- V2CGe MAX phase: rVV10 density of states within about 0.2 eV of the Fermi level 0.651 states/eV per atom
- orthorhombic MoAg (space group #65), -1.6% biaxial strain in the (001) plane: DFT (PBEsol) density of states within about 0.2 eV of the Fermi level 0.639 states/eV per atom, mean Fermi velocity 5.728 10⁵ m/s, energy relative to the unstrained cell 10.32 meV/atom, mean in-plane stress, positive in tension -6.681 GPa
- Co2PdPtCu4 (space group P4mm), +1.5% biaxial strain in the (001) plane: DFT (PBE) density of states within about 0.2 eV of the Fermi level 0.763 states/eV per atom, spin polarisation near the Fermi level -52.97 %, largest spin moment on one atom 1.799 μB, energy relative to the unstrained cell 2.445 meV/atom, mean in-plane stress, positive in tension 1.975 GPa
- cubic Sn5C3 (space group #215): DFT (PBE) density of states within about 0.2 eV of the Fermi level 0.223 states/eV per atom